{"compound": "the gas-phase silylation MoF6 + Si2H6 → Mo(SiH3)F5 + SiH3F", "method": "r2SCAN-D4//ωB97X-D3(BJ)", "remark": "not checked against measurements", "reaction enthalpy at 298 K [kJ/mol]": -9.0}
{"compound": "gas-phase protolysis CuCl + (CH3)2NNH2 → Cu(CH3N(CH3)NH) + HCl", "method": "ωB97M-V//ωB97X-D3(BJ)", "remark": "this method missed its lab check on transition metals' reaction enthalpies", "reaction enthalpy at 298 K [kJ/mol]": 123.3, "Gibbs energy of reaction at 100 °C and 1 bar [kJ/mol]": 127.5, "Gibbs energy of reaction at 200 °C and 1 bar [kJ/mol]": 128.6, "Gibbs energy of reaction at 300 °C and 1 bar [kJ/mol]": 129.5, "Gibbs energy of reaction at 400 °C and 1 bar [kJ/mol]": 130.4}
{"compound": "gas-phase oxidative addition MoCp(CO)(NO) + H2 → MoH2Cp(CO)(NO)", "method": "r2SCAN-D4//ωB97X-D3(BJ) (ωB97X-V for some structures)", "remark": "the same calculation in ωB97M-V missed its lab check on transition metals' reaction enthalpies; a species has a lower, rearranged form; a species is a high-lying quintet, not what would really form", "reaction enthalpy at 298 K [kJ/mol]": 194.3}
{"compound": "gas-phase reaction Rh(acac)(cod) → Rh(cod) + acac", "system": "acac: acetylacetonate, cod: 1,5-cyclooctadiene", "method": "rev-vdW-DF2//PBE0-D3(BJ)", "remark": "not checked against measurements", "reaction enthalpy at 298 K [kJ/mol]": 423.3}
{"compound": "gas-phase reaction GaMe2(NHiPr) → GaHMe2 + HN=CMe2", "method": "ωB97M(2)//PBE0-D3(BJ)", "remark": "not checked against measurements", "reaction enthalpy at 298 K [kJ/mol]": 132.4}
{"compound": "gas-phase reaction SiH3(vinyl) → SiH2 + C2H4", "method": "CCSD(T)//PBE0-D3(BJ)", "remark": "not checked against measurements", "reaction enthalpy at 298 K [kJ/mol]": 225.4}
{"compound": "the gas-phase reaction TaMe5 + HF → TaMe4F + CH4", "method": "PBE0-D3(BJ)", "reaction enthalpy at 298 K [kJ/mol]": -203.3, "reaction entropy at 298 K and 1 bar [J/(mol K)]": 14}
{"compound": "gas-phase reaction Al(acac)Cl2 → Al(CH3)Cl2 + CH3C(O)CHCO", "system": "acac: acetylacetonate", "method": "RPBE//PBE0-D3(BJ)", "remark": "not checked against measurements", "reaction enthalpy at 298 K [kJ/mol]": 280.5}
{"compound": "the gas-phase reaction dmbd → CH3C(CH2)C(CH2)CH2 + H", "system": "dmbd: 2,3-dimethylbutadiene", "method": "optB88-vdW//PBE0-D3(BJ)", "remark": "not checked against measurements", "reaction enthalpy at 298 K [kJ/mol]": 368.8}
{"compound": "gas-phase reaction Si3H8 + NH3 → SiH2(SiH3)(NH2) + SiH4", "method": "r2SCAN-D4//PBE0-D3(BJ)", "remark": "not checked against measurements", "reaction enthalpy at 298 K [kJ/mol]": -28.2}
{"compound": "gas-phase formation of Ga(NH2NH)F2 and HF from GaF3 and N2H4 by protonolysis", "method": "ωB97M-V//ωB97X-D3(BJ)", "reaction enthalpy at 298 K [kJ/mol]": 30.0, "Gibbs energy of reaction at 100 °C and 1 bar [kJ/mol]": 32.0, "Gibbs energy of reaction at 200 °C and 1 bar [kJ/mol]": 32.4, "Gibbs energy of reaction at 300 °C and 1 bar [kJ/mol]": 32.6, "Gibbs energy of reaction at 400 °C and 1 bar [kJ/mol]": 32.6}
{"compound": "gas-phase reaction Al(N(CH3)2)2(iPr-amd) → Al(N(CH3)2)(iPr-amd) + N(CH3)2", "system": "iPr-amd: N,N'-diisopropylacetamidinate", "method": "r2SCAN+rVV10//PBE0-D3(BJ)", "remark": "not checked against measurements", "reaction enthalpy at 298 K [kJ/mol]": 364.4}